Simulation summary

* parallel-stacked bilayer InSe switched from AbbA BccB to AbbA CaaC by interlayer sliding, layers pressed together at 0.5 GPa, registry given from bottom to top, anions as capital letters: rev-vdW-DF2 (remark: not checked against measurements; sensitive to the choice of valence shells) energy of a shear domain wall (Frenkel-Kontorova model) 0.723 eV/nm, energy of a tensile domain wall (Frenkel-Kontorova model) 1.195 eV/nm, width of a tensile domain wall (Frenkel-Kontorova model) 4.89 nm
* antiparallel BL SnSe2 in the AbC AcB → AbC BaC sliding transition, layers pressed together at 4 GPa, registry given from bottom to top, anions as capital letters: r2SCAN+rVV10 (remark: not checked against measurements) energy of a shear domain wall (Frenkel-Kontorova model) 1.291 eV/nm, energy of a tensile domain wall (Frenkel-Kontorova model) 2.100 eV/nm, width of a tensile domain wall (Frenkel-Kontorova model) 3.32 nm
* an antiparallel bilayer of PtSe2 sliding from AbC AcB to AbC BaC stacking, at -4% biaxial strain, sites lettered from the bottom, anions in capitals: DFT-LDA (remark: not checked against measurements) energy of a shear domain wall (Frenkel-Kontorova model) 0.878 eV/nm, energy of a tensile domain wall (Frenkel-Kontorova model) 1.556 eV/nm, width of a tensile domain wall (Frenkel-Kontorova model) 4.36 nm
* a parallel bilayer of H-MoTe2 sliding from AbA BcB to AbA CaC stacking, under a vertical pressure of 4 GPa, sites lettered from the bottom, anions in capitals: r2SCAN+rVV10 (remark: not checked against measurements) energy of a shear domain wall (Frenkel-Kontorova model) 1.392 eV/nm, energy of a tensile domain wall (Frenkel-Kontorova model) 2.241 eV/nm, width of a tensile domain wall (Frenkel-Kontorova model) 3.49 nm
* a parallel bilayer of MoSe2 sliding from AbA BcB to AbA CaC stacking, under a vertical pressure of 8 GPa, sites lettered from the bottom, anions in capitals: DFT-LDA (remark: not checked against measurements) energy of a shear domain wall (Frenkel-Kontorova model) 1.969 eV/nm, energy of a tensile domain wall (Frenkel-Kontorova model) 3.132 eV/nm, width of a tensile domain wall (Frenkel-Kontorova model) 2.88 nm
* antiparallel BL HfSe2 in the AbC AcB → AbC BaC sliding transition, atomic planes listed from the bottom, A/B/C for anions and a/b/c for cations: r2SCAN+rVV10 (remark: not checked against measurements) energy of a shear domain wall (Frenkel-Kontorova model) 0.666 eV/nm, energy of a tensile domain wall (Frenkel-Kontorova model) 1.042 eV/nm, width of a tensile domain wall (Frenkel-Kontorova model) 7.36 nm
* a parallel bilayer of BN sliding from Ab Bc to Ab Ca stacking, at -1% biaxial strain, sites lettered from the bottom, anions in capitals: optB86b-vdW (remark: not checked against measurements; sensitive to the choice of valence shells) energy of a shear domain wall (Frenkel-Kontorova model) 0.715 eV/nm, energy of a tensile domain wall (Frenkel-Kontorova model) 1.165 eV/nm, width of a tensile domain wall (Frenkel-Kontorova model) 11.21 nm
* parallel bilayer WS2 on the sliding pathway with initial state AbA BcB and final state AbA CaC, +2% equibiaxial strain, bottom-up stacking notation, uppercase anions: r2SCAN+rVV10 (remark: not checked against measurements) energy of a shear domain wall (Frenkel-Kontorova model) 0.926 eV/nm, energy of a tensile domain wall (Frenkel-Kontorova model) 1.488 eV/nm, width of a tensile domain wall (Frenkel-Kontorova model) 6.76 nm
* α-In2Se3 bilayer with inward-facing fourfold-coordinated sides along the AcBbA BcCaB → AcBbA CaAbC sliding path, atomic planes listed from the bottom, A/B/C for anions and a/b/c for cations: optB86b-vdW (remark: not checked against measurements; a layer's own planes slip at some shifts, so it may keep its form only by symmetry; sensitive to the choice of valence shells) energy of a shear domain wall (Frenkel-Kontorova model) 0.636 eV/nm, energy of a tensile domain wall (Frenkel-Kontorova model) 1.156 eV/nm, width of a tensile domain wall (Frenkel-Kontorova model) 6.23 nm
* antiparallel BL PtS2 in the AbC AcB → AbC BaC sliding transition, +4% equibiaxial strain, bottom-up stacking notation, uppercase anions: DFT-LDA (remark: not checked against measurements) energy of a shear domain wall (Frenkel-Kontorova model) 1.071 eV/nm, energy of a tensile domain wall (Frenkel-Kontorova model) 1.651 eV/nm, width of a tensile domain wall (Frenkel-Kontorova model) 4.52 nm
* a bilayer of α-In2Se3-type Ga2Se3 (fourfold side up) on α-In2Se3-type Ga2Se3 (fourfold side down) sliding from AbBcA BaCcB to AbBcA CbAaC stacking, sites lettered from the bottom, anions in capitals: DFT-LDA (remark: not checked against measurements) energy of a shear domain wall (Frenkel-Kontorova model) 0.744 eV/nm, energy of a tensile domain wall (Frenkel-Kontorova model) 1.353 eV/nm, width of a tensile domain wall (Frenkel-Kontorova model) 6.70 nm
* bilayer of MoSSe (S-Mo-Se from the bottom) on MoSSe (Se-Mo-S from the bottom) sliding from AbA BcB to AbA CaC stacking, atomic planes listed from the bottom, A/B/C for anions and a/b/c for cations: rev-vdW-DF2 (remark: not checked against measurements; sensitive to the choice of valence shells) energy of a shear domain wall (Frenkel-Kontorova model) 0.968 eV/nm, energy of a tensile domain wall (Frenkel-Kontorova model) 1.554 eV/nm, width of a tensile domain wall (Frenkel-Kontorova model) 5.90 nm
* parallel bilayer WSe2 on the sliding pathway with initial state AbA BcB and final state AbA CaC, -1% equibiaxial strain, bottom-up stacking notation, uppercase anions: r2SCAN+rVV10 (remark: not checked against measurements) energy of a shear domain wall (Frenkel-Kontorova model) 0.915 eV/nm, energy of a tensile domain wall (Frenkel-Kontorova model) 1.440 eV/nm, width of a tensile domain wall (Frenkel-Kontorova model) 7.30 nm
* an antiparallel bilayer of HfS2 sliding from AbC AcB to AbC BaC stacking, at -2% biaxial strain, sites lettered from the bottom, anions in capitals: optB86b-vdW (remark: not checked against measurements; sensitive to the choice of valence shells) energy of a shear domain wall (Frenkel-Kontorova model) 0.665 eV/nm, energy of a tensile domain wall (Frenkel-Kontorova model) 1.058 eV/nm, width of a tensile domain wall (Frenkel-Kontorova model) 7.78 nm
* antiparallel BL SnS2 in the AbC AcB → AbC BaC sliding transition, +4% equibiaxial strain, bottom-up stacking notation, uppercase anions: r2SCAN+rVV10 (remark: not checked against measurements) energy of a shear domain wall (Frenkel-Kontorova model) 0.724 eV/nm, energy of a tensile domain wall (Frenkel-Kontorova model) 1.158 eV/nm, width of a tensile domain wall (Frenkel-Kontorova model) 4.99 nm